formula & symmetry & system & theory & remark & E_surf [J/m²] \\
\hline
ordered PdGe0.5Si0.5 & No. 4 & (100) surface plane, 9.8 Å film & PET-MAD-S 1.6 (machine-learned potential) & - & 0.78 \\
TiPdSi2 & No. 11 & (010) surface plane, 5.3 Å film & PBE & doubtful: it includes the strain energy of another functional's geometry & 1.43 \\